- CuTiZrS4 (space group Imma), neutral Cu vacancy defect (Vac_{Cu}), 28-atom supercell: HISS DOS near E_F (about ±0.4 eV) 0.288 states/eV per atom
- Ba2ScHfO6 (space group Fm-3m), neutral O self-interstitial (O_{i}), 30-atom supercell: PBEsol DOS near E_F (about ±0.4 eV) 0.662 states/eV per atom
- MgRh4NiIn2 (space group P4/mmm), neutral Rh vacancy defect (Vac_{Rh}), 32-atom supercell: r2SCAN DOS near E_F (about ±0.4 eV) 0.496 states/eV per atom, spin polarisation of the electronic states near the Fermi level -32.74 %, net spin magnetisation per cell 7.428 μB, maximum atom-resolved spin moment 1.128 μB
- TiNbMoCo (space group F-43m): LDA DOS near E_F (about ±0.4 eV) 0.736 states/eV per atom
- AgCu7 (space group P2/m), neutral Ag vacancy defect (Vac_{Ag}), 32-atom supercell: r2SCAN DOS near E_F (about ±0.4 eV) 0.283 states/eV per atom
- AgZn5 (space group P-62m), neutral B interstitial, 36-atom cell: HSE06 DOS near E_F (about ±0.4 eV) 0.174 states/eV per atom
- Ba4MgAg2 (space group P63/mmc): r2SCAN DOS near E_F (about ±0.4 eV) 0.912 states/eV per atom
- Fe5Co3B4 (space group Cm), Fe-site Zn (Zn_{Fe}) (site 4 of 5), 1 out of 15: HISS DOS near E_F (about ±0.4 eV) 0.234 states/eV per atom, spin polarisation of the electronic states near the Fermi level -8.23 %, net spin magnetisation per cell 52.94 μB, maximum atom-resolved spin moment 3.200 μB